Calculated properties

Within r²SCAN+rVV10//rev-vdW-DF2, dissociation of adsorbed CH3NCNCH3 into CH3NCNCH2* and H* on Si-terminated CoSi2(111) (remark: the same calculation in rev-vdW-DF2 missed its lab check) is found to have an intrinsic activation energy of the surface step, from the adsorbed reactant of 1.66 eV and a saddle-point energy with respect to the gaseous reactant of -1.16 eV.
Within HSE06 band edges on the r²SCAN+rVV10 line-up, an orthorhombic (Pca2_1) ZrO2(001) ferroelectric capacitor with Cu(111) electrodes at zero bias (8 cation planes thick, fcc Cu strained to fit the film, abrupt single-domain model, polarization counted from cubic fluorite) (remark: this method missed its lab check) is found to have an electron barrier height for polarization directed away from the interface of 2.38 eV, an electron barrier height for polarization directed toward the interface of 2.71 eV, a p-type Schottky barrier with polarisation pointing away from the interface of 3.17 eV and a hole barrier height for polarization directed toward the interface of 2.84 eV.
Within transition-state theory on optB88-vdW//r²SCAN+rVV10, bis(tert-butylimido)bis(dimethylamido)molybdenum adsorbed on a full inhibitor layer of pyridine (bound by pyridine → C5H4N* + ½ H2; 4.6 per nm²) on bare Mo(110) (1.54 nm² cell, gas at 10 Pa) (remark: not checked against measurements; with estimated vibrations) is found to have a lg θeq for molecular adsorption at 250 °C, with no reactions considered of -7.2.
the isolated neutral P–Ni diatomic system (lowest electronic state found, the interaction energy over the bare nuclei's repulsion) was studied in scalar-relativistic r²SCAN (remark: not checked against measurements), where its screening function χ at an internuclear separation of 0.5 Å equals 0.0671, its screening function χ at an internuclear separation of 0.6 Å equals 0.0465, its screening function χ at an internuclear separation of 0.7 Å equals 0.0313, its screening function χ at an internuclear separation of 0.8 Å equals 0.0201, its screening function χ at an internuclear separation of 0.9 Å equals 0.0130 and its screening function χ at an internuclear separation of 1 Å equals 0.00853.
Within HSE06-D3//r²SCAN+rVV10, GeH4 on clean Si(100)-p(2×2) with buckled dimers (coverage 0.85 per nm², reacted: split into GeH3 (on Si) and H (on Si), 1 Ge-H bond opened) (remark: the same calculation in r2SCAN+rVV10 missed its lab check; other products may be lower) is found to have an E_ads for reactive adsorption from the gas phase (negative if exothermic) of -2.12 eV.
Within r²SCAN with semicore states, an O atom (bonded to 2 Ga and 1 Zn at 1.86 to 1.96 Å) (the lower in coupling of 2 such) in amorphous Ga-Zn oxide (Ga:Zn = 1:1) (defect-free, quenched sample 1) (remark: such values missed their lab check; a learned potential made the glass) is found to have a nuclear quadrupole coupling constant C_Q of ¹⁷O of 6.07 MHz.
Within HSE06 on r²SCAN geometries, an O atom (bonded to 1 Ga and 3 Zn; 3.54 Å from the defect) at an O vacancy holding one H (charge -1; as H on metal; the missing O was bonded to 1 In and 2 Zn; nearest metals Zn at 1.8 Å, In at 2.1 Å, Zn at 2.8 Å, Zn at 2.8 Å and Zn at 3.0 Å) in amorphous In-Ga-Zn oxide (In:Ga:Zn = 1:3:6) (remark: such values missed their lab check; a learned potential made the glass; it may ionize in a larger cell; metals trap two of the electrons, and in HSE06 such forms are almost never as stable as charge +1) is found to have a nuclear quadrupole coupling constant C_Q of ¹⁷O of 2.54 MHz.
Within r²SCAN+rVV10, In5 on S-deficient monolayer MoS2 (freestanding, one S vacancy per 16 top S sites) (unreacted with the surface) (remark: this method missed its lab check; the flat form isn't level) is found to have an energy of the heaped or upright form less the flat-lying form of 0.11 eV.